Computed values

1. Mo(110) with no preadsorbed species, band of the antisymmetric C-H stretch of CH3 bonded to Al (2 modes per cell) at the reacting site after the step AlHMe2 → AlMe2* + H*, A_cell = 1.1 nm²: r²SCAN+rVV10 (remark: such values missed their lab check in r2SCAN+rVV10; the product may have lower forms) intensity-weighted band centre (harmonic) 3093 1/cm, Morse estimate of the anharmonic vibrational wave number 2964 1/cm, harmonic wavenumber with deuterium substituted for hydrogen 2287 1/cm
2. (2×1) reconstruction of clean Si(001), band of the wag of SiH2 bonded to Cl and Ge (one mode per cell) at the reacting site after the step SiH3Cl(g) → SiH2Cl* + H* (at neighbouring atoms of two dimers in one row (bare Si and bare Ge)), A_cell = 2.4 nm²: GGA-PBEsol (remark: the product may have lower forms) ω_harm 744 1/cm
3. OH-terminated α-cristobalite SiO2(101) with 4.9 single Si-OH groups per nm², band of the symmetric C-H stretch of CH3 bonded to In (2 modes per cell) at the reacting site after the step Hf-O-H* + InMe3 → Hf-O-InMe2* + CH4 (earlier: HfCl4 binds at O-H and loses Cl as HCl, then H2O replaces the grafted group's Cl with OH, releasing HCl (three times)), A_cell = 1.6 nm²: r²SCAN+rVV10 (remark: such values missed their lab check in r2SCAN+rVV10; the product may have lower forms) intensity-weighted band centre (harmonic) 3029 1/cm, Morse estimate of the anharmonic vibrational wave number 2901 1/cm, harmonic wavenumber with deuterium substituted for hydrogen 2170 1/cm
4. β-Si3N4(0001) with 6.0 NH2 and 6.0 NH per nm², band of the rock of NH2 bonded to Si (the lower in wavenumber of 2 such; one mode per cell) at the reacting site after the step N-H* + HfI4 → N-HfI3* + HI, 1.5 nm² cell: GGA-PBEsol (remark: such values missed their lab check in r2SCAN+rVV10; the product may have lower forms) ω_harm 800 1/cm
5. wurtzite GaN [P63mc], interstitial Be, charge +2, C3v symmetry, local vibrational mode: the highest of 3, 2-fold degenerate: RPBE at r²SCAN's lattice harmonic vibrational wavenumber 822 1/cm
6. hydroxylated monoclinic HfO2(-111), with 2.3 terminal OH and 2.3 bridging OH per nm², gain peak (mostly the bend of OH bonded to two Hf) in the infrared difference spectrum (after less before, reacting groups only, field normal to the surface, 20 cm-1 line width) of the step O-H* + O-Hf(OH)3* → (O)2Hf(OH)2* + H2O (earlier: HfCl4 binds at O-H and loses Cl as HCl, then H2O replaces the grafted group's Cl with OH, releasing HCl (three times)), 1.3 nm² cell: r²SCAN+rVV10 (remark: such values missed their lab check in r2SCAN+rVV10; the product may have lower forms) ω_harm 1076 1/cm
7. amorphous InGaZnO4 with a surface OH density of 6.9 nm⁻², band of the rock of CH3 bonded to Si (the 2nd highest in wavenumber of 3 such; one mode per cell) at the reacting site before the step O-H* + O-SiMe2(NMe2)* → (O)2SiMe2* + HNMe2 (earlier: SiMe2(NMe2)2 binds at O-H and loses NMe2 as HNMe2), A_cell = 1.2 nm²: GGA-PBEsol (remark: such values missed their lab check in r2SCAN+rVV10; one small patch, and a learned potential made the glass) ω_harm 711 1/cm
8. p(2×2)-O on Ru(0001) at a quarter monolayer in hcp hollows, band of the antisymmetric C-H stretch of CH3 bonded to N (mixed with the C-H stretch of CH3 bonded to N; the 3rd highest in wavenumber of 3 such; 2 modes per cell) at the reacting site after the step Hf(NMe2)4 → Hf(NMe2)3* + NMe2*, A_cell = 1.0 nm²: r²SCAN+rVV10 (remark: such values missed their lab check in r2SCAN+rVV10; the product may have lower forms) intensity-weighted band centre (harmonic) 2951 1/cm, Morse estimate of the anharmonic vibrational wave number 2818 1/cm, harmonic wavenumber with deuterium substituted for hydrogen 2184 1/cm